DFT results

Task: estimate the r2SCAN+rVV10 result for C26H26F2O2Ti (space group C2).
Answer: me* 48.00 m0

Q: What does r2SCAN+rVV10 give for PuBrCl3 (space group Cmcm)?
A: The me* is 3.60 m0.